Computed values

Task: estimate the r2SCAN+rVV10 with HSE06 band edges result for orthorhombic GeAsSe(001) covered by tetragonal NbP(001), fit 2 (remark: this method failed a lab check: a barrier's change between two metals on one substrate).
Answer: electron injection barrier 1.20 eV and hole injection barrier 1.07 eV

Q: What does r2SCAN+rVV10 give for a tetragonal TiAl<sub>3</sub>(112)/rutile-type IrO<sub>2</sub>(100) stack?
A: The interfacial work of separation is 4.67 J/m2, the minimum atom–atom distance between film and substrate is 1.76 Å and the contact potential difference V<sub>CPD</sub> is -2.01 eV.

Task: estimate the r2SCAN+rVV10 result for a fcc Cu(110)/hexagonal GaS(0001) stack (remark: this method failed a lab check: work of separation).
Answer: interfacial work of separation 0.693 J/m2

Q: What does r2SCAN+rVV10 with HSE06 band edges give for orthorhombic MoO<sub>3</sub>(100)/α-CaF<sub>2</sub>(111), fit 2?
A: The VBO (MoO<sub>3</sub> − CaF<sub>2</sub>) is -0.135 eV and the CBO (MoO<sub>3</sub> − CaF<sub>2</sub>) is -6.42 eV.

Task: estimate the r2SCAN+rVV10 result for a rhombohedral LaCuO<sub>2</sub>(01-12)/cubic GaAs(100) stack.
Answer: interfacial work of separation 0.725 J/m2, minimum atom–atom distance between film and substrate 1.89 Å and potential step due to the interface dipole -1.27 eV

Q: What does r2SCAN+rVV10 give for a tetragonal NbAs(001)/cubic Ag<sub>2</sub>O(100) stack?
A: The minimum atom–atom distance between film and substrate is 2.00 Å and the potential step due to the interface dipole is 0.102 eV.

Task: estimate the r2SCAN result for an Ir<sub>3</sub>Hf/a-Al<sub>2</sub>O<sub>3</sub> stack (remark: a learned potential made the glass; this method failed a lab check: effective work function on HfO₂).
Answer: effective gate work function φ<sub>m</sub>,eff 4.60 eV

Task: estimate the r2SCAN+rVV10 result for NiAl(110) deposited on TaN-ended ε-Fe2N-type Ta<sub>2</sub>N(−12−11).
Answer: equilibrium interface separation d<sub>eq</sub> 2.12 Å

Q: What does r2SCAN+rVV10 with HSE06 band edges give for Pb(111) deposited on wurtzite-type ZnO(10−10)?
A: The electron injection barrier is -0.00441 eV.

Q: What does r2SCAN+rVV10 with HSE06 band edges give for WS<sub>2</sub>/ZrSe<sub>2</sub> bilayer (remark: this method failed a lab check: barrier for holes)?
A: The VBO (ZrSe<sub>2</sub> − WS<sub>2</sub>) is -0.118 eV.

Task: estimate the r2SCAN+rVV10 with HSE06 band edges result for antifluorite K<sub>2</sub>S(110)/cubic ScNiBi(110).
Answer: VBO (K<sub>2</sub>S − ScNiBi) -3.39 eV and CBO (K<sub>2</sub>S − ScNiBi) -0.240 eV

Q: What does r2SCAN+rVV10 with HSE06 band edges give for cubic GaN(110)/hexagonal PbI<sub>2</sub>(0001) [4H polytype]?
A: The VBO (GaN − PbI<sub>2</sub>) is 0.159 eV and the CBO (GaN − PbI<sub>2</sub>) is 0.964 eV.

Task: estimate the r2SCAN+rVV10 result for Pm-3m ScPt(111) on P63/mmc Ti2AlC(0001).
Answer: interfacial work of separation 3.65 J/m2, minimum atom–atom distance between film and substrate 2.52 Å and contact potential difference V<sub>CPD</sub> -0.471 eV

Task: estimate the r2SCAN+rVV10 result for an orthorhombic Sb<sub>2</sub>S<sub>3</sub>(100)/hexagonal BN(0001) stack.
Answer: interfacial work of separation 0.242 J/m2, minimum atom–atom distance between film and substrate 3.09 Å and potential step due to the interface dipole 0.180 eV

Q: What does r2SCAN+rVV10 give for P6/mmm ThNi2(10-11) on R-3m Sr3P2O8(01-12), fit 2?
A: The minimum atom–atom distance between film and substrate is 2.39 Å and the potential step due to the interface dipole is 0.977 eV.

Q: What does r2SCAN+rVV10 with HSE06 band edges give for B3 AlSb(100) covered by rock-salt NbN(100) (remark: this method failed a lab check: a barrier's change between two metals on one substrate)?
A: The electron injection barrier is 1.07 eV and the hole injection barrier is 0.480 eV.